Calculated properties

An In-site vacancy complexed with a H interstitial in InP (charge -1, spin 1/2, about Cs symmetry, nucleus: P with 4 In at 2.56 to 2.57 Å, 4.06 Å from the atom with the most spin, mean of 2 alike) was studied in PBEsol on HSE06 geometries, where its net spin within the atom's Voronoi cell equals 0.048 electrons. Substitutional C complexed with substitutional Te in Si (charge +1, spin 1/2, about C3v symmetry, nucleus: Si with 4 Si at 2.34 to 2.41 Å, 3.76 Å from the atom with the most spin, mean of 6 alike) was studied in r2SCAN on HSE06 geometries (remark: sensitive to the k-mesh), where its net spin within the atom's Voronoi cell equals 0.010 electrons. Within r2SCAN meta-GGA, Ni at the coincidence boundary between Mo (110) and 3C-SiC (111) terminated by Si (one solute atom per 0.84 nm², matched at 6:5 surface cells, rotated by 19.5°, SiC strained by 2.3% and 0.2%) (remark: this method missed its lab check; an idealized interface, with no sites tried inside the SiC; includes a transfer of charge that parted faces wouldn't have) is found to have a Rice-Wang strengthening energy per solute atom (positive = strengthening, negative = embrittling), solute remaining on the SiC surface of 0.11 eV and a ΔW_sep (solute on the SiC fracture surface) of 0.02 J m⁻². An Al-on-Si substitution complexed with a B-on-C substitution in 4H-SiC (4H polytype, charge +1, spin 1/2, on the hexagonal site of Si and the quasi-cubic site of C, about Cs symmetry, nucleus: Si with 4 C at 1.88 to 1.89 Å, 4.74 Å from the atom with the most spin, mean of 2 alike) was studied in DD-PBE0 on HSE06 geometries (remark: this charge is never the stable one; probably depends on the cell's size), where its net spin within the atom's Voronoi cell equals 0.007 electrons. Within r2SCAN meta-GGA, (001) cleavage with C occupying interstitial sites on the fracture plane in MoSi2 (I4/mmm, no. 139) (C11b structure, 2.44 C per nm² or 1 per 4 primitive cells of the plane, neutral cell, cut between atomic planes 1.33 Å apart, with Si outermost on both sides) is found to have an energy per unit area to pull the two half-crystals rigidly apart by 0.25 Å of 0.354 J m⁻², an energy per unit area to pull the two half-crystals rigidly apart by 0.45 Å of 0.910 J m⁻², an energy per unit area to pull the two half-crystals rigidly apart by 0.53 Å of 1.152 J m⁻², an energy per unit area to pull the two half-crystals rigidly apart by 0.65 Å of 1.513 J m⁻², an energy per unit area to pull the two half-crystals rigidly apart by 0.9 Å of 2.199 J m⁻² and an energy per unit area to pull the two half-crystals rigidly apart by 1.4 Å of 3.103 J m⁻². gaseous SiF2Cl2 (name: dichlorodifluorosilane) was studied in binary-encounter-Bethe (BEB) theory on G0W0 levels//ωB97X-D3(BJ) (remark: this method missed its lab check), where its maximum total electron-impact ionization cross section equals 10.4 Å². Within r2SCAN meta-GGA, Hf on Zr's site in amorphous Ni50Zr50 (mean over sites) (remark: not checked against measurements; a learned potential made the glass; only 2 sites gave a value; sites were chosen for an easy hop of the host's atom) is found to have a binding energy with an adjacent zirconium vacancy, positive when binding is favorable of -0.06 eV and a vacancy-mediated migration barrier into an adjacent Zr vacancy of 0.20 eV. Within harmonic transition-state theory on r2SCAN+rVV10//rev-vdW-DF2, the reaction cyclo[CCHCHCHCH]* → CHCHCHCHC* on Al/Cu-terminated η2-CuAl(001) (axes b < c < a) (remark: the same calculation in rev-vdW-DF2 missed its lab check on barriers) is found to have a log10 of the forward rate constant in s⁻¹ at 200 °C of -13.3, a log10 of the forward rate constant in s⁻¹ at 300 °C of -8.8, a log10 of the forward rate constant in s⁻¹ at 400 °C of -5.6 and a lg(k_rev/s⁻¹) at 300 °C of -0.3.